First-principles data

AlSc2 (I4/mmm); r2SCAN; mean Bader basin volume (Sc) 16.2 Å³; mean Bader basin volume (Al) 28.5 Å³